Computed values

With PBEsol, we obtain for HfO$_6$ScTa (P4$_2$nm, No. 102) (+3% [100] uniaxial strain) an energy relative to the unstrained structure of 4.519 meV/atom and a stress along the uniaxial loading direction (positive for tension) of 4.165 GPa.
Calculations on InAl2NAs2 (I-4m2) (+2% biaxial strain in the (001) plane) with SCAN+rVV10 yield an energy relative to the unstrained structure of 6.265 meV/atom and an average of the two in-plane principal stresses (tension taken as positive) of 2.667 GPa.
With rev-vdW-DF2, we obtain for tetragonal PtS (-1.5% [100] uniaxial strain) an energy relative to the unstrained structure of 1.919 meV/atom and a stress along the uniaxial loading direction (positive for tension) of -2.207 GPa.
Calculations on Al$_2$As$_3$Ga$_2$Sb (Pmm2, No. 25) ((001)-plane biaxial strain: +1.5%, cell clamped out of plane) with PBEsol yield an energy relative to the unstrained structure of 4.878 meV/atom and an average of the two in-plane principal stresses (tension taken as positive) of 2.083 GPa.
With LDA, we obtain for cinnabar (HgS) (P3$_2$21, No. 154) (biaxially strained by +1.6% in the (11-20) plane) an energy relative to the unstrained structure of 2.306 meV/atom and an average of the two in-plane principal stresses (tension taken as positive) of 1.014 GPa.
Calculations on InNbO$_4$ (P2/c, No. 13) ([100], [010] shear strain component = +4.5%) with PET-MAD-S 1.6 (machine-learned potential) yield an energy relative to the unstrained structure of 4.048 meV/atom and a stress in shear of 2.497 GPa.
With PBEsol, we obtain for AlGa$_3$Mg$_2$O$_8$ (R3m, No. 160) (biaxially strained by -2.25% in the (0001) plane) an energy relative to the unstrained structure of 12.71 meV/atom and an average of the two in-plane principal stresses (tension taken as positive) of -9.198 GPa.
Calculations on HfS$_6$TiZr (P3m1, No. 156) (+1.5% [11-20] uniaxial strain) with rVV10 yield an energy relative to the unstrained structure of 1.716 meV/atom and a stress along the uniaxial loading direction (positive for tension) of 1.810 GPa.
Calculations on AlInO$_6$W (P-31c, No. 163) (biaxially strained by +1% in the (0001) plane) with r²SCAN+D3(BJ)-ATM yield an energy relative to the unstrained structure of 2.686 meV/atom and an average of the two in-plane principal stresses (tension taken as positive) of 3.912 GPa.
Calculations on Cl$_4$CuGa (I-4, No. 82) (biaxially strained by -1% in the (001) plane) with MACE-MPA-0 (machine-learned potential) (remark: doubtful: it relaxed to a cell whose proportions differ from the given one's by over 8%) yield an energy relative to the unstrained structure of 0.131 meV/atom and an average of the two in-plane principal stresses (tension taken as positive) of -0.073 GPa.
Calculations on GeO$_3$Zn (Amm2, No. 38) (+3% axial strain along [010] at fixed cross-section) with r²SCAN yield an energy relative to the unstrained structure of 9.769 meV/atom and a stress along the uniaxial loading direction (positive for tension) of 7.404 GPa.
With PBEsol, we obtain for orthorhombic LaO$_3$Y (Pnma, No. 62) ((001)-plane biaxial strain: +2.4%, cell clamped out of plane) an energy relative to the unstrained structure of 16.39 meV/atom and an average of the two in-plane principal stresses (tension taken as positive) of 6.937 GPa.